Computed values

* fluorinated monoclinic HfO2(001), with 7.6 bridging F per nm², then modified (O replaced by 2 F: 0.9 per nm²), recoil ejection of HfF from the surface, kick along the outward normal to the group HfF as a whole, which has 3 Hf-O and 3 Hf-F bonds to the surface and whose Hf lies 1.70 Å below the highest atom, 1.06 nm² cell at 0 K, one trajectory after a recoil of 16.03 eV: r2SCAN molecular dynamics (remark: may be off, as the trajectory didn't conserve energy well) change in potential energy ΔU at t = 14.47 fs 1.36 eV, change in potential energy ΔU at t = 26.7 fs 2.47 eV, change in potential energy ΔU at t = 41.57 fs 3.81 eV, change in potential energy ΔU at t = 59 fs 5.87 eV, change in potential energy ΔU at t = 82.78 fs 7.27 eV, change in potential energy ΔU at t = 107.59 fs 8.14 eV
* reconstructed β-Si<sub>3</sub>N<sub>4</sub>(0001) surface, free of adsorbates, one impact of a neutral 25 eV Cl atom, incident along the normal, aimed at a point 0.1 Å from the highest Si atom, on a line that passes 0.10 Å from Si 0.6 Å below the top and 1.66 Å from N at the top, slab at 0 K, depths below the host's highest atom, negative above it: r2SCAN molecular dynamics (remark: one trajectory, not a mean) change in potential energy ΔU at t = 63.7 fs 18.56 eV, change in potential energy ΔU at t = 96.8 fs 14.63 eV, change in potential energy ΔU at t = 173 fs 10.53 eV, change in potential energy ΔU at t = 200.7 fs 7.85 eV, change in potential energy ΔU at t = 225.7 fs 6.52 eV, change in potential energy ΔU at t = 295.9 fs 5.39 eV
* single-layer WSe<sub>2</sub> nanosheet, one impact of a neutral 5 eV H atom, incident along the normal, on a line that passes 0.51 Å from Se at the top and 1.48 Å from W 1.7 Å below the top, slab at 0 K, depths below the host's highest atom, negative above it: r2SCAN molecular dynamics (remark: one trajectory, not a mean) change in potential energy ΔU at t = 71.1 fs 0.04 eV
* clean W(110), one impact of a neutral 50 eV Ar atom, incident along the normal, on a line that passes 1.57 Å from W at the top and 1.69 Å from W at the top, slab at 0 K, depths below the host's highest atom, negative above it: r2SCAN molecular dynamics (remark: one trajectory, not a mean) change in potential energy ΔU at t = 108.4 fs 22.81 eV, change in potential energy ΔU at t = 153 fs 28.09 eV, change in potential energy ΔU at t = 655.4 fs 11.52 eV
* (2×1)-reconstructed silicon (100) surface with one bromine atom bonded to each dimer atom, one impact of a neutral 5 eV F atom, incident along the normal, aimed at a point 0.1 Å from the highest Si atom, on a line that passes 0.77 Å from Br 2.1 Å above the top and 0.10 Å from Si at the top, slab at 0 K, depths below the host's highest atom, negative above it: r2SCAN molecular dynamics (remark: one trajectory, not a mean) change in potential energy ΔU at t = 1.2 fs -0.45 eV, change in potential energy ΔU at t = 9.7 fs -0.55 eV, change in potential energy ΔU at t = 18 fs -0.68 eV, change in potential energy ΔU at t = 26.5 fs 0.82 eV, change in potential energy ΔU at t = 31.2 fs 2.79 eV, change in potential energy ΔU at t = 40.4 fs -0.14 eV
* bare Cu(111), one impact of a neutral 5 eV O atom, incident along the normal, on a line that passes 0.71 Å from Cu at the top and 1.90 Å from Cu at the top, slab at 0 K, depths below the host's highest atom, negative above it: r2SCAN molecular dynamics (remark: the total energy wasn't well conserved; one trajectory, not a mean) change in potential energy ΔU at t = 40.4 fs -3.27 eV, change in potential energy ΔU at t = 47.9 fs -2.77 eV, change in potential energy ΔU at t = 89.8 fs -1.31 eV, change in potential energy ΔU at t = 133.6 fs -0.61 eV, change in potential energy ΔU at t = 184.5 fs -2.52 eV, change in potential energy ΔU at t = 271 fs 0.78 eV
* Si<sub>0.5</sub>Ge<sub>0.5</sub>(100)-(2×1):Cl surface with one Cl bonded to each dimer atom, recoil ejection of SiCl from the surface, kick along the outward normal to the group SiCl as a whole, which has 2 Si-Si and 1 Si-Ge bonds to the surface and whose Si lies 2.10 Å below the highest atom, 1.22 nm² cell at 0 K, one trajectory after a recoil of 8.721 eV: r2SCAN molecular dynamics change in potential energy ΔU at t = 10.03 fs 0.89 eV, change in potential energy ΔU at t = 21 fs 2.62 eV, change in potential energy ΔU at t = 35.45 fs 4.50 eV, change in potential energy ΔU at t = 53.68 fs 5.56 eV, change in potential energy ΔU at t = 72.28 fs 5.76 eV, change in potential energy ΔU at t = 94.2 fs 6.25 eV
* initially clean Al(110) with 6.7 O atoms added per nm², recoil ejection of Al from the surface, kick along the outward normal to the Al atom, which has 7 Al-Al and 4 Al-O bonds to the surface and lies 1.75 Å below the highest atom, 0.90 nm² cell at 0 K, one trajectory after a recoil of 8.683 eV: r2SCAN molecular dynamics change in potential energy ΔU at t = 6.97 fs 0.94 eV, change in potential energy ΔU at t = 14.47 fs 1.96 eV, change in potential energy ΔU at t = 21.32 fs 3.41 eV, change in potential energy ΔU at t = 30.89 fs 4.11 eV, change in potential energy ΔU at t = 41.97 fs 4.86 eV, change in potential energy ΔU at t = 52.51 fs 5.24 eV